compound, space group, method, spectral reflectance R(λ) at 450 nm [%], spectral reflectance R(λ) at 550 nm [%], spectral reflectance R(λ) at 633 nm [%], spectral reflectance R(λ) at 650 nm [%]
barium iridium platinum antimonide Ba₂IrPt₃Sb₄, "P4̄m2, No. 115", r²SCAN, 37, 45, 50, 51
intermetallic LiRhAl₂, "Fm3̄m, No. 225", r²SCAN, 37, 35, 75, 79
intermetallic ScMgZn₁₁, "C2/m, No. 12", r²SCAN, 69, 68, 66, 65
intermetallic PtAg₄, "C2/m, No. 12", r²SCAN, 54, 63, 67, 67
intermetallic ScMo₄, "I4/m, No. 87", r²SCAN, 57, 59, 61, 62
Sc3AgC, Pm-3m, r²SCAN, 48, 50, 41, 39
intermetallic Ca₃GaAl, "Cmcm, No. 63", r²SCAN, 50, 62, 65, 64
SnNb6S8, P-3, r²SCAN, 41, 45, 46, 46
intermetallic BaGa₂Sn₃, "P6/mmm, No. 191", r²SCAN, 74, 77, 78, 78
MgNi2Sn4, R-3m, r²SCAN, 54, 59, 54, 52
intermetallic MgBi₃, "Imm2, No. 44", r2SCAN+rVV10, 66, 71, 71, 70
intermetallic Cu₂Ag₂Au₇, "Imm2, No. 44", r²SCAN, 54, 63, 74, 76